Computed values

YCuS₂ (space group P2₁/c, monoclinic) by r²SCAN+rVV10 -> lowest optical vibration at Γ 65 cm⁻¹, highest vibration at Γ, with the longitudinal shift 339 cm⁻¹
LiPt₂Cd (space group Fm-3m, cubic) by r2SCAN -> lowest optical vibration at Γ 102 cm⁻¹, highest vibration at Γ, without the longitudinal shift 354 cm⁻¹
bismuth telluroiodide (space group F-43m, cubic) by r²SCAN+rVV10 -> lowest optical vibration at Γ 29 cm⁻¹, highest vibration at Γ, with the longitudinal shift 149 cm⁻¹, mean frequency of the polar vibrations 65 cm⁻¹
SrZn₂As₂ (space group P-3m1, trigonal) by r²SCAN+rVV10 -> lowest optical vibration at Γ 66 cm⁻¹, highest vibration at Γ, with the longitudinal shift 232 cm⁻¹
Zn₃F₇ (space group Pmmm, orthorhombic) by r²SCAN+rVV10 -> lowest optical vibration at Γ 41 cm⁻¹, highest vibration at Γ, without the longitudinal shift 622 cm⁻¹
cubic perovskite cesium calcium chloride (space group Pm-3m, cubic) by r²SCAN+rVV10 -> lowest optical vibration at Γ 55 cm⁻¹, highest vibration at Γ, with the longitudinal shift 330 cm⁻¹, mean frequency of the polar vibrations 69 cm⁻¹
barium magnesium fluoride (space group Cmc2₁, orthorhombic) by r²SCAN+rVV10 -> lowest optical vibration at Γ 61 cm⁻¹, highest vibration at Γ, with the longitudinal shift 585 cm⁻¹
ZnAl2SiP4 (space group Pmc21) by r²SCAN+rVV10 -> lowest optical vibration at Γ 78 cm⁻¹, highest vibration at Γ, with the longitudinal shift 514 cm⁻¹
LiCaBi (space group Pnma, orthorhombic) by r²SCAN+rVV10 -> lowest optical vibration at Γ 50 cm⁻¹, highest vibration at Γ, with the longitudinal shift 352 cm⁻¹
K4Po3 (space group P63/mmc) by r²SCAN+rVV10 -> lowest optical vibration at Γ 15 cm⁻¹, highest vibration at Γ, with the longitudinal shift 134 cm⁻¹
thallium(I) arsenate (space group P6₃, hexagonal) by r²SCAN+rVV10 -> lowest optical vibration at Γ 37 cm⁻¹, highest vibration at Γ, with the longitudinal shift 817 cm⁻¹
thallium(I) oxide (space group R-3m, rhombohedral) by r²SCAN+rVV10 -> lowest optical vibration at Γ 17 cm⁻¹, highest vibration at Γ, with the longitudinal shift 412 cm⁻¹, mean frequency of the polar vibrations 156 cm⁻¹
potassium molybdate (space group C2/m, monoclinic) by r²SCAN+rVV10 -> lowest optical vibration at Γ 50 cm⁻¹, highest vibration at Γ, with the longitudinal shift 918 cm⁻¹
LiBiS₂ (space group I4₁/amd, tetragonal) by r²SCAN+rVV10 -> lowest optical vibration at Γ 38 cm⁻¹, highest vibration at Γ, with the longitudinal shift 313 cm⁻¹
Rb2ZnTe2 (space group Pmmn) by r²SCAN+rVV10 -> lowest optical vibration at Γ 32 cm⁻¹, highest vibration at Γ, with the longitudinal shift 241 cm⁻¹
CsBa₂SnS₄Cl (space group P2₁/c, monoclinic) by r²SCAN+rVV10 -> lowest optical vibration at Γ 38 cm⁻¹, highest vibration at Γ, with the longitudinal shift 392 cm⁻¹
Ba4OCl6 (space group P63mc) by r²SCAN+rVV10 -> lowest optical vibration at Γ 46 cm⁻¹, highest vibration at Γ, with the longitudinal shift 375 cm⁻¹, mean frequency of the polar vibrations 137 cm⁻¹
LuScW₂N₆ (space group Cm, monoclinic) by r²SCAN+rVV10 -> lowest optical vibration at Γ 74 cm⁻¹, highest vibration at Γ, with the longitudinal shift 972 cm⁻¹
Li2Si5O11 (space group Aem2) by r²SCAN+rVV10 -> lowest optical vibration at Γ 53 cm⁻¹, highest vibration at Γ, with the longitudinal shift 1283 cm⁻¹
lithium trifluoroberyllate (space group C2/c, monoclinic) by r²SCAN+rVV10 -> lowest optical vibration at Γ 128 cm⁻¹, highest vibration at Γ, with the longitudinal shift 1040 cm⁻¹
NaCu₂NbS₄ (space group P-42m, tetragonal) by r²SCAN+rVV10 -> lowest optical vibration at Γ 73 cm⁻¹, highest vibration at Γ, with the longitudinal shift 446 cm⁻¹
Li₂Mg₅Ge₂Te₈ (space group P-3m1, trigonal) by r²SCAN+rVV10 -> lowest optical vibration at Γ 23 cm⁻¹, highest vibration at Γ, with the longitudinal shift 363 cm⁻¹, mean frequency of the polar vibrations 43 cm⁻¹
NaNbBr₂Cl₆ (space group P-1, triclinic) by r²SCAN+rVV10 -> lowest optical vibration at Γ -30 cm⁻¹, highest vibration at Γ, with the longitudinal shift 389 cm⁻¹
RbGeICl₂ (space group Cm, monoclinic) by r²SCAN+rVV10 -> lowest optical vibration at Γ 44 cm⁻¹, highest vibration at Γ, with the longitudinal shift 294 cm⁻¹, mean frequency of the polar vibrations 65 cm⁻¹